Calculations on S on Mo's site in 2H-MoS2 [P63/mmc] with DD-RSH-CAM (remark: The perfect crystal gains by a distortion that a defect or a carrier set off in another calculation, so it is probably unstable at 0 K, and these numbers are for the undistorted form) yield an E(0/−) - E_VBM of 0.79 eV and an E_CBM - E(0/−) of 0.60 eV.
With r²SCAN+rVV10 with HSE06 band edges, we obtain for C on P's site in BaCaMgAsP [Cmc21] an E(0/−) - E_VBM of 0.65 eV and an E_CBM - E(0/−) of 0.67 eV.
With r2SCAN, we obtain for a random alloy of SrSi0.625Ge0.375O3 [C2/c] a mixing enthalpy ΔH_mix of 2.7 meV per atom, a regular solution parameter Ω of 0.058 eV per shared site, a ρ of 3.91 g/cc and a (V − V_Vegard)/V_Vegard of 0.0 %.
Calculations on UNBr [#129] with r²SCAN+rVV10 yield a bulk interlayer spacing of 7.59 Å and a minimum interlayer atom–atom distance of 3.54 Å.
With r²SCAN with HSE06 band edges, we obtain for V_Mg in ordered Mg0.25Hg0.25Zn0.5S [#121] (at the chemical potential limit most favorable to the defect) an E_f(q = +4, E_F = E_VBM) of 0.19 eV, an E_f(q = +2, E_F = E_VBM) of 0.35 eV, an E_f(q = 0, E_F = E_VBM) of 1.88 eV and an E_f(q = -2, E_F = E_VBM) of 4.29 eV.
When BaSnO3 (Pm-3m) is measured, the electron affinity is 3.91 eV. With r2SCAN, we obtain for the cubic BaSnO3 (110) surface [#221] (terminated by half a plane of O over BaSnO, from the bulk band edges) an electron affinity (EA) of 5.2 eV.
Calculations on Mg_i in magnesium molybdenum nitride Mg3MoN4 [#31] with r²SCAN with HSE06 band edges (remark: further charges may be stable) yield a number of unpaired electrons (q = +2) of 0.00 and a number of unpaired electrons (q = +1) of 1.
Calculations on the (105) surface plane of silver gallium aluminum selenide Ag3Ga2AlSe6 [#82] (terminated by GaSe over Se, GaSe, Ag, Se, Ag and GaSe, from the bulk band edges) with r2SCAN yield an ionization energy of 5.8 eV.
With r²SCAN+rVV10, we obtain for the CuIn2AsTe2 (100) surface [#119] (terminated by CuIn2AsTe2 over CuIn2AsTe2, from the bulk band edges) an ionization energy of 4.7 eV.
Calculations on ordered In0.25Al0.75P [#215] with r2SCAN yield an E_above_hull of 12 meV per atom, an atomisation energy per atom of 3.98 eV per atom and a ρ of 3.05 g/cc.
With r2SCAN, we obtain for the GaRuSbO6 (100) surface [#102] (terminated by O (out of 3 O) over 2 O (out of 3 O) and GaRuSb, from the bulk band edges) an electron affinity (EA) of 5.2 eV.
Calculations on the (112) surface of LaZn2AlGe [P4/nmm] (ending in ZnGe over La2Zn2Al2) with r2SCAN yield a work function Φ of 4.0 eV.
With r²SCAN with HSE06 band edges, we obtain for interstitial Fe in Pb2ZrTiO6 [R3m] (remark: further charges may be stable) a zero-phonon line for hole capture in charge state +2 of 2.05 eV, a reorganization energy for hole capture by the q = +2 defect of 0.60 eV, an average phonon energy for hole capture in charge state +2 of 48 meV, a HR factor S, lower limit (h⁺ capture, charge state +2) of 12.5, a classical NMP hole-capture barrier (initial charge state +2) of 0.88 eV and a peak emission energy E_em for hole capture at charge +2 (if radiative) of 1.45 eV.
With HSE06, we obtain for the orthorhombic perovskite ScVO3 (001) surface (terminated by O over 2 O and Sc, from the bulk band edges) an electron affinity (EA) of 2.5 eV.
Calculations on V_As in ZnGa4As4S [#160] (3a site at (0, 0, 0.95)) with r²SCAN with HSE06 band edges (remark: further charges may be stable) yield a zero-phonon line for hole capture in charge state 0 of 0.80 eV, a reorganization energy for hole capture by the q = 0 defect of 0.55 eV, an average phonon energy for hole capture in charge state 0 of 15 meV and a classical NMP hole-capture barrier (initial charge state 0) of 0.03 eV.
Calculations on Sn_In in ordered In0.125Ga0.875As [#216] with HSE06 (remark: further charges may be stable) yield an E(+/0) - E_VBM of 1.05 eV and an E_CBM - E(+/0) of 0.00 eV.
Calculations on Mo_i in ordered W0.5Mo0.5Se2 [#187] (at the chemical potential limit most favorable to the defect) with r²SCAN+rVV10 with HSE06 band edges (remark: further charges may be stable) yield an E_f(q = +3, E_F = E_VBM) of 2.57 eV, an E_f(q = +2, E_F = E_VBM) of 3.04 eV, an E_f(q = +1, E_F = E_VBM) of 3.54 eV and an E_f(q = 0, E_F = E_VBM) of 4.67 eV.
Calculations on the A15 Ta3Au (100) surface (terminated by Ta2Au over Ta) with r2SCAN yield a work function Φ of 4.7 eV.
In the lab, CdTe (F-43m) shows a defect level above the valence band of 1.3 eV (for Cr, single acceptor (0/-)). Calculations on Cr_Cd in cadmium telluride CdTe with HSE06 yield an E(+/0) - E_VBM of 0.10 eV, an E_CBM - E(+/0) of 1.47 eV, an E(0/−) - E_VBM of 1.33 eV and an E_CBM - E(0/−) of 0.24 eV.
With HSE06, we obtain for the Bi2OSe2 (102) surface [#129] (terminated by Bi over Bi and O, from the bulk band edges) an ionization energy of 4.4 eV.
Calculations on Mg_Al in ordered CuGa0.5Al0.5Te2 [#82] (at the chemical potential limit most favorable to the defect) with r²SCAN+rVV10 with HSE06 band edges yield a defect formation energy with E_F halfway between the VBM and CBM of -0.01 eV.
Calculations on W on Nb's site in ScNbO4 [Pnc2] with DD-RSH-CAM (remark: further charges may be stable) yield an E(+/0) - E_VBM of 4.09 eV, an E_CBM - E(+/0) of 1.81 eV, an E(0/2−) - E_VBM of 5.25 eV and an E_CBM - E(0/2−) of 0.66 eV.
With r²SCAN+rVV10 with HSE06 band edges, we obtain for Si_Ga in GaPoBr [#14] a number of unpaired electrons (q = +1) of 0.00, a number of unpaired electrons (q = 0) of 1 and a number of unpaired electrons (q = -1) of 0.00.
With r²SCAN+U, we obtain for a neutral Mg vacancy in MgFe2(PO4)2 [P1] (Mg-rich) a ΔE_f of 5.5 eV.